Computed values

amorphous In2O3, reaction In-O + H2S → In-SH + H-O of one molecule with one In-O bond, at one 2.36 Å bond picked for a low transition state, with the attacked In bonded to 6 O, and the leaving O to 4 In at angles of 93°, 93° and 134° to the bond, in the product; r2SCAN+rVV10 (remark: a learned potential made the glass; other bonds change too; the molecule falls apart with no barrier); Bader charge of the attacked In: 1.86 e; Bader charge of the leaving O: -1.29 e; Bader charge of the molecule's S: -0.56 e; Bader charge of the transferred H: 0.59 e